DFT results

- 2H-aluminum nitride, aluminum-site manganese (MnAl), charge +1, spin 3/2, about Cs symmetry, nucleus: Mn with 4 N at 1.87 to 1.90 Å, part of the defect and with the most spin: r2SCAN on HSE06 geometries (remark: transition-metal guests' couplings missed their lab check; the orbital term is left out, and may be large) isotropic ⁵⁵Mn hyperfine coupling a -69.3 MHz, axial ⁵⁵Mn hyperfine coupling b (A∥ = a + 2b) -24.1 MHz
- wurtzite gallium nitride, complex formed by gallium-site manganese and gallium-site scandium (MnGa–ScGa), charge +1, spin 3/2, about Cs symmetry, nucleus: Mn with 4 N at 1.85 to 1.96 Å, part of the defect and with the most spin: r2SCAN on HSE06 geometries (remark: transition-metal guests' couplings missed their lab check; the orbital term is left out, and may be large) isotropic ⁵⁵Mn hyperfine coupling a -69.4 MHz, axial ⁵⁵Mn hyperfine coupling b (A∥ = a + 2b) 26.7 MHz
- HfZrO4 (Pc), Mn on Hf's site, polar orthorhombic phase, Hf and Zr in alternate (001) planes, charge +1, spin 2, about C1 symmetry, nucleus: Mn with 6 O at 1.87 to 1.99 Å, part of the defect and with the most spin: PBEsol on HSE06 geometries (remark: transition-metal guests' couplings missed their lab check; a state with opposed spins is lower; the ground state is unsure; the orbital term is left out, and may be large) isotropic ⁵⁵Mn hyperfine coupling a -91.5 MHz, axial ⁵⁵Mn hyperfine coupling b (A∥ = a + 2b) -5.60 MHz